Relaxed structures from a DFT study of Ge on Si's site at the Si core of the Frank partial of vacancy type in SiC (P63mc)

They can include metastable forms and reference structures, such as a clean host or a free molecule. Learned potentials proposed many of the starting structures, and made any amorphous part.

The defect in the dipole's cell (C360GeSi359, charge +1, net moment 1 μB), relaxed in r2SCAN:
720
Lattice="15.9459 -19.0004 0.0069 16.0182 19.0004 0.1043 0 0 12.3107" pbc="T T T"
Si 19.473 -8.437 0.048
C 14.196 -6.488 0.05
C 21.252 -8.997 0.051
C 19.481 -6.547 0.07
Si 15.982 -5.931 0.067
Si 21.235 -5.871 0.074
C 16.032 -4.059 0.103
C 21.253 -4.001 0.093
C 10.711 -3.706 0.067
Si 17.794 -3.44 0.108
Si 12.55 -3.336 0.102
C 17.876 -1.565 0.146
Si 21.362 -0.93 0.144
C 8.99 2.863 0.119
C 10.689 5.603 0.115
Si 7.117 5.744 0.066
C 16.011 5.93 0.122
C 21.276 5.855 0.104
Si 12.457 6.373 0.118
Si 17.768 6.575 0.114
C 7.126 7.652 0.064
C 12.468 8.251 0.096
C 17.769 8.465 0.09
Si 10.659 8.678 0.086
Si 15.991 9.078 0.09
C 10.663 10.561 0.065
C 12.694 -1.511 0.184
Si 10.982 -0.87 0.234
Si 16.133 -0.937 0.158
C 16.13 0.929 0.189
Si 14.391 1.55 0.205
Si 19.536 1.56 0.211
C 14.296 3.409 0.161
C 19.495 3.425 0.151
Si 10.734 3.744 0.153
Si 21.244 4.004 0.154
Si 16.031 4.058 0.15
C 11.046 0.918 0.293
C 21.313 0.913 0.282
Si 9.225 1.023 0.398
Si 6.356 0.232 1.223
C 4.493 -0.356 1.345
C 7.999 -3.315 1.406
C 2.628 -2.901 1.445
Si 4.458 -2.304 1.418
Si 0.796 0.324 1.429
C 25.306 0.44 1.398
C 16.782 -16.753 1.471
C 18.617 -14.2 1.52
C 13.231 -14.037 1.502
Si 15.033 -13.486 1.514
Si 20.407 -13.519 1.548
C 15.04 -11.569 1.542
C 9.729 -11.094 1.521
Si 13.285 -10.821 1.537
C 7.945 -8.383 1.502
Si 11.514 -8.145 1.539
C 6.165 -5.671 1.476
Si 7.971 -5.22 1.462
C 30.901 -0.308 1.546
Si 27.229 0.519 1.521
C 6.349 2.285 1.479
Si 2.666 2.878 1.47
C 20.401 -11.589 1.574
Si 18.608 -10.997 1.562
C 18.598 -9.097 1.58
C 13.265 -8.93 1.554
C 23.925 -8.749 1.601
Si 16.83 -8.457 1.577
Si 22.118 -8.309 1.595
C 16.845 -6.567 1.603
C 22.118 -6.439 1.609
C 11.52 -6.264 1.556
Si 18.61 -5.939 1.612
Si 13.34 -5.831 1.591
Si 23.867 -5.717 1.602
C 18.648 -4.064 1.64
C 13.399 -3.983 1.637
C 23.847 -3.894 1.6
Si 15.183 -3.419 1.647
Si 20.397 -3.407 1.64
Si 9.818 -3.01 1.609
Si 25.504 -2.988 1.594
C 29.116 -2.944 1.575
Si 24.234 -1.12 1.551
C 27.369 2.518 1.571
Si 29.194 3.029 1.581
Si 8.039 3.306 1.632
Si 23.87 3.816 1.602
C 8.029 5.217 1.618
C 23.93 5.653 1.595
Si 25.751 6.014 1.611
Si 9.777 6.095 1.646
Si 20.412 6.515 1.644
C 9.797 7.979 1.628
Si 7.982 8.371 1.605
C 15.123 8.422 1.633
C 20.418 8.394 1.621
Si 23.993 8.731 1.61
Si 13.329 8.939 1.631
Si 18.654 9.081 1.624
C 13.32 10.839 1.608
C 18.642 10.978 1.606
Si 11.511 11.293 1.602
Si 22.202 11.421 1.602
Si 16.858 11.633 1.604
C 11.497 13.211 1.59
C 16.842 13.555 1.584
Si 13.221 14.079 1.585
Si 18.639 14.175 1.577
Si 14.978 16.75 1.559
C 15.28 -1.554 1.694
C 20.495 -1.542 1.678
Si 13.551 -0.916 1.721
Si 18.733 -0.942 1.688
C 18.712 0.926 1.74
Si 16.963 1.564 1.724
C 11.681 3.32 1.704
C 16.898 3.438 1.692
C 22.091 3.363 1.69
Si 13.41 3.989 1.695
Si 18.639 4.06 1.69
C 13.372 5.84 1.661
C 18.641 5.933 1.655
Si 15.124 6.536 1.656
C 9.952 -1.179 1.802
C 13.572 0.926 1.753
Si 11.83 1.506 1.806
Si 22.186 1.522 1.875
C 8.766 -0.069 2.045
C 7.284 -0.558 2.61
Si 7.181 -2.508 2.9
Si 3.569 0.306 2.918
Si 24.495 1.274 2.865
C 14.042 -16.692 3.009
Si 15.877 -16.096 3.016
C 15.912 -14.172 3.048
Si 12.383 -13.294 3.047
Si 8.847 -7.844 3.041
C 8.833 -5.946 3.019
Si 5.313 -4.944 3.007
C 5.346 -3.001 2.967
C 1.721 -0.325 2.957
C 3.586 2.237 3
Si 5.405 2.908 3.027
Si 17.713 -13.556 3.063
C 17.716 -11.637 3.093
C 12.382 -11.383 3.071
Si 15.942 -10.969 3.087
Si 21.264 -10.887 3.121
Si 10.637 -10.563 3.062
C 15.935 -9.074 3.108
C 21.252 -8.998 3.129
C 10.6 -8.674 3.071
Si 14.178 -8.366 3.101
Si 19.473 -8.436 3.126
Si 24.799 -8.046 3.141
C 14.196 -6.488 3.127
C 19.482 -6.547 3.148
C 24.801 -6.173 3.139
Si 15.982 -5.931 3.145
Si 10.662 -5.569 3.095
Si 26.523 -5.275 3.136
C 10.711 -3.706 3.144
Si 22.993 -3.322 3.138
C 26.497 -3.341 3.131
Si 28.166 -2.344 3.108
C 23.161 -1.418 3.115
C 28.077 -0.273 3.065
Si 29.974 0.355 3.084
C 24.699 3.094 3.105
Si 26.549 3.329 3.122
C 5.383 4.871 3.079
C 26.6 5.249 3.139
Si 7.117 5.744 3.144
Si 23.071 6.339 3.145
C 7.126 7.652 3.142
C 23.076 8.21 3.148
C 10.663 10.56 3.143
C 21.304 10.851 3.143
C 15.975 10.98 3.147
Si 14.175 11.548 3.143
Si 19.538 11.59 3.141
C 14.149 13.489 3.125
C 19.529 13.509 3.12
Si 15.931 14.185 3.12
C 15.906 16.115 3.1
Si 17.731 16.75 3.086
Si 21.236 -5.869 3.151
C 16.032 -4.059 3.18
C 21.255 -3.999 3.17
Si 17.794 -3.439 3.185
Si 12.55 -3.336 3.18
C 17.876 -1.564 3.222
Si 16.134 -0.937 3.234
Si 21.362 -0.916 3.224
C 8.99 2.863 3.197
C 14.296 3.409 3.238
C 19.493 3.423 3.23
Si 10.734 3.744 3.231
Si 21.244 3.997 3.226
Si 16.031 4.057 3.228
C 10.689 5.603 3.193
C 16.011 5.93 3.199
C 21.275 5.855 3.183
Si 12.457 6.373 3.196
Si 17.768 6.574 3.191
C 12.468 8.251 3.174
C 17.769 8.465 3.167
Si 10.659 8.678 3.164
Si 21.32 8.963 3.156
Si 15.991 9.078 3.168
C 12.694 -1.511 3.262
Si 10.982 -0.87 3.312
C 16.133 0.929 3.263
Si 14.392 1.55 3.281
Si 19.545 1.554 3.293
C 11.046 0.918 3.37
C 21.286 0.917 3.366
Si 9.225 1.023 3.475
Si 6.357 0.232 4.301
C 4.494 -0.356 4.423
C 25.265 0.457 4.443
C 16.783 -16.753 4.549
Si 7.971 -5.22 4.54
C 7.999 -3.315 4.484
C 2.629 -2.901 4.523
Si 4.459 -2.304 4.496
Si 0.794 0.324 4.506
Si 2.666 2.878 4.548
C 18.617 -14.2 4.598
C 13.232 -14.037 4.58
Si 15.032 -13.487 4.592
Si 20.406 -13.519 4.625
C 15.041 -11.569 4.62
C 9.73 -11.095 4.597
Si 18.607 -10.997 4.639
Si 13.286 -10.82 4.615
C 13.265 -8.929 4.632
C 7.945 -8.382 4.579
Si 11.514 -8.144 4.616
C 11.52 -6.263 4.634
C 6.165 -5.671 4.554
C 29.114 -2.938 4.649
Si 24.232 -1.11 4.626
C 30.898 -0.308 4.622
Si 27.196 0.53 4.57
C 6.349 2.285 4.557
C 27.366 2.522 4.647
Si 14.976 16.752 4.636
C 20.4 -11.589 4.651
C 18.598 -9.097 4.658
C 23.924 -8.75 4.678
Si 16.83 -8.457 4.654
Si 22.118 -8.309 4.673
C 16.844 -6.568 4.68
C 22.118 -6.439 4.687
Si 18.61 -5.939 4.69
Si 13.34 -5.831 4.668
Si 23.866 -5.716 4.678
C 18.647 -4.064 4.717
C 13.399 -3.982 4.714
C 23.846 -3.892 4.676
Si 15.183 -3.419 4.724
Si 20.396 -3.407 4.717
Si 9.818 -3.01 4.686
Si 25.501 -2.982 4.672
Si 29.191 3.028 4.657
Si 8.039 3.306 4.71
Si 23.876 3.806 4.664
C 8.029 5.216 4.696
C 23.932 5.65 4.669
C 13.372 5.84 4.739
C 18.64 5.934 4.733
Si 25.753 6.009 4.683
Si 9.777 6.094 4.724
Si 15.124 6.536 4.734
Si 20.411 6.516 4.719
C 9.797 7.979 4.706
Si 7.982 8.371 4.683
C 15.124 8.422 4.711
C 20.417 8.395 4.698
Si 23.994 8.731 4.687
Si 13.329 8.938 4.708
Si 18.654 9.081 4.702
C 13.32 10.838 4.686
C 18.642 10.978 4.684
Si 11.511 11.293 4.68
Si 22.202 11.421 4.68
Si 16.858 11.633 4.682
C 11.497 13.21 4.668
C 16.843 13.555 4.662
Si 13.22 14.081 4.661
Si 18.64 14.175 4.654
C 15.28 -1.554 4.77
C 20.493 -1.544 4.754
Si 13.551 -0.916 4.798
Si 18.732 -0.939 4.765
C 13.572 0.926 4.829
C 18.7 0.927 4.817
Si 16.959 1.563 4.802
C 11.681 3.32 4.781
C 16.896 3.439 4.769
C 22.091 3.362 4.764
Si 13.41 3.989 4.772
Si 18.637 4.06 4.764
C 9.952 -1.179 4.88
Si 11.83 1.506 4.883
Si 22.169 1.517 4.949
C 8.767 -0.069 5.123
C 7.284 -0.558 5.688
Si 24.478 1.275 5.921
C 5.347 -3.001 6.045
Si 7.182 -2.507 5.978
C 1.721 -0.325 6.034
Si 3.569 0.306 5.996
C 14.04 -16.692 6.087
Si 15.875 -16.097 6.093
C 15.912 -14.173 6.126
Si 17.713 -13.556 6.14
Si 12.382 -13.294 6.123
C 12.382 -11.382 6.149
Si 10.637 -10.563 6.138
C 10.6 -8.674 6.149
Si 8.847 -7.844 6.118
C 8.833 -5.946 6.096
Si 5.313 -4.944 6.085
C 28.059 -0.271 6.121
C 3.586 2.237 6.078
Si 5.405 2.908 6.104
C 17.716 -11.637 6.171
Si 15.942 -10.969 6.165
Si 21.264 -10.887 6.199
C 15.935 -9.074 6.186
C 21.252 -8.998 6.206
Si 14.178 -8.365 6.178
Si 19.473 -8.437 6.203
Si 24.798 -8.046 6.218
C 14.196 -6.488 6.205
C 19.481 -6.548 6.226
C 24.801 -6.173 6.216
Si 15.982 -5.931 6.222
Si 21.235 -5.87 6.228
Si 10.662 -5.569 6.173
Si 26.522 -5.275 6.213
C 21.253 -4.001 6.247
C 10.711 -3.706 6.222
Si 22.991 -3.322 6.214
C 26.494 -3.341 6.208
Si 28.161 -2.342 6.18
C 23.155 -1.421 6.191
Si 29.964 0.356 6.155
C 24.696 3.094 6.179
Si 26.544 3.328 6.194
C 5.382 4.871 6.157
C 26.599 5.249 6.216
Si 7.117 5.744 6.221
Si 23.071 6.339 6.217
C 7.126 7.652 6.22
C 23.075 8.21 6.224
C 17.768 8.465 6.245
Si 10.659 8.677 6.242
Si 21.32 8.963 6.233
Si 15.991 9.078 6.245
C 10.663 10.56 6.221
C 21.304 10.851 6.221
C 15.975 10.98 6.225
Si 14.175 11.548 6.22
Si 19.538 11.59 6.219
C 14.149 13.489 6.201
C 19.529 13.509 6.198
Si 15.931 14.185 6.197
C 15.905 16.115 6.176
Si 17.73 16.75 6.163
C 16.031 -4.06 6.258
Si 17.793 -3.44 6.261
Si 12.55 -3.336 6.257
C 17.873 -1.565 6.298
C 12.694 -1.511 6.339
Si 16.132 -0.936 6.311
Si 21.358 -0.917 6.299
C 16.126 0.929 6.341
C 8.99 2.863 6.274
C 14.294 3.409 6.315
C 19.49 3.424 6.306
Si 10.734 3.744 6.308
Si 21.242 4 6.293
Si 16.029 4.058 6.304
C 10.689 5.602 6.271
C 16.01 5.93 6.276
C 21.274 5.857 6.258
Si 12.457 6.372 6.273
Si 17.767 6.575 6.268
C 12.468 8.251 6.251
Si 10.983 -0.87 6.389
C 11.047 0.918 6.448
C 21.271 0.915 6.443
Si 14.389 1.55 6.359
Si 19.535 1.554 6.364
Si 9.225 1.023 6.553
Si 6.357 0.232 7.378
C 4.493 -0.356 7.501
C 25.254 0.458 7.519
C 16.781 -16.753 7.626
C 6.165 -5.671 7.632
Si 7.971 -5.22 7.617
C 8 -3.315 7.561
C 2.629 -2.901 7.601
Si 4.458 -2.304 7.574
Si 0.793 0.323 7.581
Si 27.186 0.526 7.63
C 6.349 2.285 7.634
Si 2.665 2.878 7.625
C 18.616 -14.201 7.675
C 13.23 -14.037 7.658
Si 15.031 -13.487 7.669
Si 20.406 -13.519 7.703
C 15.04 -11.57 7.698
C 20.4 -11.589 7.729
C 9.729 -11.092 7.673
Si 18.607 -10.997 7.717
Si 13.286 -10.82 7.692
C 18.597 -9.097 7.736
C 13.265 -8.929 7.71
Si 16.829 -8.458 7.732
C 7.944 -8.383 7.657
Si 11.514 -8.144 7.694
C 11.52 -6.263 7.712
Si 13.34 -5.831 7.746
Si 25.498 -2.983 7.748
C 29.114 -2.943 7.72
Si 24.226 -1.112 7.699
C 30.895 -0.309 7.694
C 27.362 2.519 7.725
Si 29.187 3.027 7.733
Si 23.873 3.815 7.728
C 23.93 5.655 7.744
C 11.497 13.211 7.746
C 16.842 13.555 7.739
Si 13.22 14.079 7.736
Si 18.64 14.175 7.732
Si 14.975 16.75 7.711
C 23.924 -8.749 7.756
Si 22.118 -8.309 7.75
C 16.844 -6.568 7.758
C 22.118 -6.439 7.764
Si 18.609 -5.94 7.767
Si 23.866 -5.717 7.755
C 18.645 -4.065 7.795
C 13.399 -3.982 7.792
C 23.844 -3.895 7.752
Si 15.183 -3.419 7.802
Si 20.393 -3.41 7.792
Si 9.818 -3.01 7.764
C 15.28 -1.554 7.849
C 20.485 -1.547 7.828
Si 18.726 -0.941 7.84
Si 8.039 3.306 7.787
C 16.894 3.439 7.847
C 22.087 3.369 7.835
Si 13.41 3.989 7.85
Si 18.634 4.062 7.837
C 8.029 5.216 7.773
C 13.372 5.84 7.817
C 18.64 5.935 7.81
Si 25.752 6.014 7.755
Si 9.777 6.094 7.801
Si 15.124 6.536 7.812
Si 20.411 6.517 7.793
C 9.797 7.979 7.783
Si 7.982 8.371 7.761
C 15.124 8.422 7.789
C 20.417 8.396 7.776
Si 23.993 8.731 7.764
Si 13.329 8.938 7.786
Si 18.654 9.081 7.779
C 13.32 10.839 7.763
C 18.642 10.978 7.761
Si 11.511 11.293 7.758
Si 22.202 11.421 7.757
Si 16.858 11.633 7.759
Si 13.551 -0.916 7.876
C 13.572 0.926 7.909
C 18.689 0.926 7.89
Si 16.951 1.563 7.878
C 11.681 3.32 7.86
C 9.952 -1.179 7.957
Si 11.83 1.506 7.962
Si 22.156 1.526 8.004
C 8.767 -0.069 8.201
C 7.284 -0.558 8.765
Si 24.439 1.296 8.966
C 5.346 -3.001 9.123
Si 7.182 -2.508 9.055
C 1.718 -0.325 9.111
Si 3.568 0.306 9.073
C 14.034 -16.694 9.164
Si 15.874 -16.098 9.171
C 15.911 -14.173 9.204
Si 17.713 -13.556 9.218
Si 12.381 -13.292 9.2
C 17.716 -11.637 9.249
C 12.381 -11.381 9.226
Si 15.942 -10.968 9.242
Si 10.636 -10.564 9.216
C 10.599 -8.675 9.227
Si 8.847 -7.844 9.196
C 8.833 -5.947 9.174
Si 5.313 -4.944 9.163
C 28.072 -0.307 9.151
Si 29.97 0.352 9.228
C 3.586 2.237 9.155
Si 5.405 2.908 9.182
C 24.69 3.101 9.246
C 5.382 4.87 9.235
Si 17.729 16.75 9.241
Si 21.264 -10.887 9.277
C 15.935 -9.074 9.264
C 21.252 -8.998 9.284
Si 14.178 -8.366 9.256
Si 19.473 -8.437 9.281
Si 24.798 -8.045 9.296
C 14.196 -6.488 9.283
C 19.48 -6.548 9.303
C 24.8 -6.172 9.294
Si 15.982 -5.931 9.3
Si 21.234 -5.871 9.306
Si 10.662 -5.569 9.25
Si 26.521 -5.276 9.291
C 16.031 -4.06 9.336
C 21.25 -4.003 9.324
C 10.711 -3.706 9.3
Si 17.794 -3.44 9.34
Si 12.55 -3.336 9.335
Si 22.987 -3.327 9.288
C 26.493 -3.341 9.284
Si 28.163 -2.353 9.251
C 23.14 -1.43 9.262
Si 26.538 3.345 9.26
C 26.596 5.257 9.289
C 10.689 5.603 9.349
Si 7.117 5.744 9.299
C 21.273 5.859 9.336
Si 23.073 6.336 9.295
Si 17.768 6.575 9.346
C 7.126 7.652 9.297
C 23.076 8.207 9.303
C 12.468 8.251 9.329
C 17.769 8.465 9.323
Si 10.659 8.678 9.319
Si 21.32 8.962 9.311
Si 15.991 9.078 9.323
C 10.663 10.56 9.298
C 21.304 10.85 9.299
C 15.975 10.981 9.302
Si 14.175 11.549 9.298
Si 19.538 11.589 9.297
C 14.148 13.491 9.279
C 19.529 13.508 9.275
Si 15.93 14.186 9.274
C 15.904 16.116 9.253
C 17.875 -1.565 9.378
C 12.694 -1.511 9.417
Si 16.132 -0.936 9.39
Si 21.347 -0.931 9.37
C 16.128 0.93 9.422
Si 14.389 1.55 9.438
Si 19.509 1.558 9.432
C 8.99 2.863 9.352
C 14.295 3.409 9.394
C 19.488 3.425 9.381
Si 10.734 3.744 9.386
Si 21.236 4.008 9.357
Si 16.03 4.058 9.383
C 16.011 5.93 9.355
Si 12.457 6.373 9.351
Si 10.982 -0.87 9.467
C 11.046 0.918 9.526
C 21.252 0.909 9.496
Si 9.225 1.023 9.631
Si 6.357 0.232 10.456
C 7.999 -3.315 10.639
C 4.493 -0.356 10.578
C 25.09 0.5 10.608
C 16.781 -16.753 10.703
C 13.232 -14.031 10.735
Si 15.033 -13.484 10.747
C 7.945 -8.383 10.735
C 6.165 -5.671 10.709
Si 7.971 -5.22 10.695
C 2.628 -2.901 10.678
Si 4.458 -2.304 10.651
Si 0.792 0.324 10.659
Ge 27.181 0.532 10.728
C 6.349 2.285 10.712
Si 2.665 2.878 10.702
C 18.616 -14.201 10.753
Si 20.406 -13.519 10.78
C 15.041 -11.568 10.776
C 20.4 -11.589 10.807
C 9.727 -11.097 10.752
Si 18.607 -10.997 10.794
Si 13.285 -10.821 10.769
C 18.598 -9.097 10.813
C 13.265 -8.93 10.788
C 23.924 -8.749 10.834
Si 16.83 -8.458 10.809
Si 22.118 -8.309 10.828
Si 11.514 -8.144 10.772
C 16.844 -6.568 10.836
C 22.118 -6.438 10.842
C 11.52 -6.264 10.789
Si 18.609 -5.94 10.845
Si 13.34 -5.831 10.824
Si 23.866 -5.714 10.833
C 23.845 -3.888 10.831
Si 9.818 -3.01 10.842
Si 25.501 -2.975 10.826
C 29.11 -2.937 10.802
Si 24.186 -1.126 10.781
C 30.891 -0.308 10.774
C 27.355 2.588 10.803
Si 29.194 3.039 10.812
Si 23.874 3.795 10.804
C 23.927 5.639 10.826
Si 25.748 6.009 10.834
Si 7.981 8.371 10.838
Si 23.993 8.73 10.842
C 13.32 10.839 10.841
C 18.642 10.978 10.839
Si 11.511 11.293 10.835
Si 22.202 11.42 10.835
Si 16.858 11.633 10.837
C 11.496 13.21 10.823
C 16.842 13.555 10.817
Si 13.219 14.081 10.815
Si 18.639 14.175 10.81
Si 14.974 16.75 10.79
C 18.647 -4.065 10.873
C 13.399 -3.982 10.87
Si 15.183 -3.419 10.88
Si 20.395 -3.411 10.872
C 15.28 -1.554 10.928
C 20.491 -1.545 10.911
Si 18.729 -0.941 10.922
Si 8.039 3.306 10.865
C 11.681 3.32 10.937
C 16.897 3.439 10.926
C 22.081 3.368 10.909
Si 13.41 3.989 10.928
Si 18.637 4.062 10.918
C 8.029 5.217 10.851
C 13.372 5.84 10.895
C 18.641 5.934 10.889
Si 9.777 6.095 10.879
Si 15.124 6.536 10.89
Si 20.412 6.516 10.874
C 9.797 7.979 10.861
C 15.124 8.422 10.867
C 20.417 8.395 10.854
Si 13.329 8.939 10.864
Si 18.654 9.081 10.858
C 9.952 -1.179 11.035
Si 13.551 -0.916 10.955
C 13.572 0.926 10.987
C 18.701 0.928 10.976
Si 11.83 1.506 11.04
Si 16.955 1.563 10.961
Si 22.017 1.558 11.041
C 8.766 -0.069 11.278
C 7.284 -0.558 11.843
Si 7.181 -2.508 12.133
C 14.038 -16.693 12.241
Si 15.876 -16.097 12.248
Si 5.313 -4.944 12.24
C 5.346 -3.001 12.201
C 1.719 -0.325 12.188
Si 3.568 0.306 12.15
Si 24.597 1.281 12.192
C 3.586 2.237 12.233
C 15.912 -14.173 12.281
Si 17.713 -13.556 12.296
Si 12.381 -13.296 12.28
C 17.716 -11.637 12.326
C 12.378 -11.385 12.304
Si 15.943 -10.968 12.32
Si 10.635 -10.565 12.294
C 15.935 -9.073 12.342
C 10.599 -8.676 12.304
Si 14.178 -8.365 12.334
Si 8.847 -7.844 12.273
C 8.833 -5.947 12.252
Si 10.662 -5.569 12.328
Si 28.169 -2.352 12.346
C 28.091 -0.305 12.339
Si 29.979 0.352 12.318
Si 5.405 2.908 12.259
C 24.672 3.09 12.347
C 5.382 4.87 12.312
C 15.904 16.116 12.331
Si 17.73 16.75 12.319
Si 21.264 -10.887 12.354
Si 24.798 -8.045 12.374
C 24.8 -6.171 12.371
Si 26.522 -5.276 12.368
Si 22.991 -3.328 12.374
C 26.495 -3.34 12.362
C 23.152 -1.425 12.356
Si 26.553 3.341 12.362
C 26.588 5.251 12.377
Si 23.074 6.336 12.376
C 23.077 8.207 12.38
Si 21.321 8.962 12.389
C 21.304 10.85 12.376
C 15.975 10.981 12.38
Si 14.175 11.549 12.376
Si 19.538 11.589 12.374
C 14.148 13.491 12.357
C 19.529 13.509 12.353
Si 15.93 14.186 12.352
